DFT results

Calculations on the band of the antisymmetric Si-Cl stretch of Cl bonded to Si (one mode per cell) at the reacting site after the step O-H* + Si(nPr)Cl3 → O-Si(nPr)Cl2* + HCl on amorphous SiO2 with 4.1 OH per nm² (1.5 nm² cell) with r2SCAN+rVV10 (remark: such values missed their lab check in r2SCAN+rVV10; one small patch, and a learned potential made the glass; the product may have lower forms) yield a vibrational frequency in the harmonic approximation of 563 cm^-1 and a harmonic band position after H → D exchange of 561 cm^-1.